Compound & Symmetry & Case & Functional & Result \\
\hline
TaAu4 & C2/m & neutral Au-on-Ta antisite, 30-atom cell & GGA-PBEsol & density of states within about 0.4 eV of the Fermi level 0.506 states/eV per atom \\
tetragonal RhCaN & P4$_{2}$/mmc & substitutional Al on the Rh site (AlRh), 1-in-8 replacement & TM & density of states within about 0.4 eV of the Fermi level 0.436 states/eV per atom \\
B1 NbC & - & substitutional Ag on the Nb site (AgNb), 1-in-16 replacement & GGA-PBEsol & density of states within about 0.4 eV of the Fermi level 0.416 states/eV per atom \\
cubic AlFe$_{3}$ & Fm$\bar{3}$m & substitutional Sc on the Al site (ScAl), 1-in-8 replacement & r²SCAN & density of states within about 0.4 eV of the Fermi level 0.711 states/eV per atom; spin polarisation near the Fermi level -50.44 %; net spin moment of the cell 59.65 μB; largest spin moment on one atom 2.721 μB \\